DFT results

According to r2SCAN+U, orthorhombic LaYNi2O7 (Imma, #74) has a magnetic moment of 0.00 μB per atom.
According to r2SCAN, from the optical spectrum, Li2Hg (P6222) has a plasma energy of the free electrons of 5.32 eV.